Simulation summary

When BaPbRuGe2 (I4mm, #107) is calculated with SevenNet-l3i5 (machine-learned potential), the lowest optical phonon at the zone centre (negative if imaginary) is 37.69 cm⁻¹.
We ran DFT (PBEsol) on TiCo4Pt (F-43m) and found that its lowest optical phonon at the zone centre (negative if imaginary) is 85.41 cm⁻¹.
When C5H6O2 (P21/c, #14) (at 4.5 GPa) is calculated with HSE06+D3(BJ), the lowest optical phonon at the zone centre (negative if imaginary) is 62.50 cm⁻¹.
We ran PET-OMAD-S (machine-learned potential) on Li2HfS2Se (C2/m, #12) and found that its lowest optical phonon at the zone centre (negative if imaginary) is 45.28 cm⁻¹.
We ran DFT (PBEsol) on Hf8Cr (I4/mmm, #139) and found that its lowest optical phonon at the zone centre (negative if imaginary) is -46.29 cm⁻¹.
We ran SevenNet-0 (machine-learned potential) on Cu2HgSiSTe3 (Cm, #8) and found that its lowest optical phonon at the zone centre (negative if imaginary) is 26.86 cm⁻¹.
When UAuP2 (I4/mmm, #139) is calculated with PET-OMat-S (machine-learned potential), the lowest optical phonon at the zone centre (negative if imaginary) is 14.30 cm⁻¹.
When TlNiInF6 (P312, #149) is calculated with DFT (PBEsol), the lowest optical phonon at the zone centre (negative if imaginary) is 52.71 cm⁻¹.
We ran DFT (PBEsol) on NiCu6 (Fmmm, #69) and found that its lowest optical phonon at the zone centre (negative if imaginary) is -58.18 cm⁻¹.
When CH7Ga3O (P-1, #2) (at 1.5 GPa) is calculated with rVV10, the lowest optical phonon at the zone centre (negative if imaginary) is 28.71 cm⁻¹.
We ran MACE-MPA-0 (machine-learned potential) on MnNi6 (R-3m, #166) and found that its lowest optical phonon at the zone centre (negative if imaginary) is 62.68 cm⁻¹.
We ran r2SCAN meta-GGA on Sr3In2O5Se (P4/mmm) and found that its lowest optical phonon at the zone centre (negative if imaginary) is -76.37 cm⁻¹.
We ran r2SCAN+D3(BJ) on C10H2I2O2S2 (P21/c) (at 6 GPa) and found that its lowest optical phonon at the zone centre (negative if imaginary) is 13.10 cm⁻¹.
When BeHgGe2N4 (C222, #21) is calculated with PET-MAD-S 1.6 (machine-learned potential), the lowest optical phonon at the zone centre (negative if imaginary) is -75.82 cm⁻¹.
We ran MACE-MPA-0 (machine-learned potential) on Cu2CdO4 (I41/a) and found that its lowest optical phonon at the zone centre (negative if imaginary) is 105.1 cm⁻¹.
We ran DFT-LDA on Xe (P63/mmc, #194) (at 1.5 GPa) and found that its lowest optical phonon at the zone centre (negative if imaginary) is 35.79 cm⁻¹.
We ran SevenNet-l3i5 (machine-learned potential) on Fe2Pt3Co7 (C2/m, #12) and found that its lowest optical phonon at the zone centre (negative if imaginary) is -32.82 cm⁻¹.
We ran DFT (PBEsol) on Na3ClI2 (Imm2, #44) and found that its lowest optical phonon at the zone centre (negative if imaginary) is 25.20 cm⁻¹.
When FeCo6Ge (P-6m2, #187) is calculated with DFT-LDA, the lowest optical phonon at the zone centre (negative if imaginary) is 127.7 cm⁻¹.
We ran EAM (force field) on Co2Pt2Fe (Imm2, #44) and found that its lowest optical phonon at the zone centre (negative if imaginary) is 67.80 cm⁻¹.
We ran PET-OMat-S (machine-learned potential) on IrNiCu2 (C2/m, #12) and found that its lowest optical phonon at the zone centre (negative if imaginary) is 106.3 cm⁻¹.
We ran rev-vdW-DF2 on Ta5W3 (Im-3m, #229) and found that its lowest optical phonon at the zone centre (negative if imaginary) is 122.4 cm⁻¹.
We ran HSE06+D3 on CSe2 (P42/mnm, #136) (at 0.5 GPa) and found that its lowest optical phonon at the zone centre (negative if imaginary) is 26.46 cm⁻¹.
When NbNi2Al5 (I4/mmm) is calculated with HSE06 hybrid DFT, the lowest optical phonon at the zone centre (negative if imaginary) is 149.5 cm⁻¹.